DFT results

Compound	Space group	Case	Functional	Result
AgCuAu2Sn2	Cmme	(010) surface, 19.9 Å film	r2SCAN	work function Φ 4.62 eV
BaMgS₂O₈	R3̄	-	PBEsol	elastic constant C44 40.93 GPa; Poisson's ratio (Voigt–Reuss–Hill average) 0.238; longitudinal acoustic velocity (polycrystalline average) 5.151 km s⁻¹; aggregate shear-wave velocity VS 3.020 km s⁻¹; Debye temperature (elastic) 429.4 K
Li₂SrSnSe₄	I4̄2m	(100) facet, thickness t = 10.5 Å	r2SCAN	CBM depth below vacuum 4.12 eV
NbFeNiGa	F4̄3m	neutral missing Ga atom, 32-site supercell	PBEsol	mean density of states in a window of roughly ±0.4 eV centred on EF 0.783 states/eV per atom; spin polarization near EF 5.32 %; cell spin magnetic moment 10.05 μ_B; highest spin moment of any atom 1.082 μ_B
MgCd₂HgTe₄	P3m1	(112̄0) facet, thickness t = 9.2 Å	PBEsol	surface energy 0.23 J/m2
SrNiSn₃	I4mm	Ca on the Sr site, 1 of 5 replaced	HSE06	mean density of states in a window of roughly ±0.4 eV centred on EF 0.283 states/eV per atom
La₂YIn₃Te₆	C2/m	(010) facet, thickness t = 13.3 Å	LDA	CBM depth below vacuum 3.44 eV
LiSr₂CuO₄	P4/mmm	-	r2SCAN	lattice constant a 5.532 Å; lattice parameter c 3.424 Å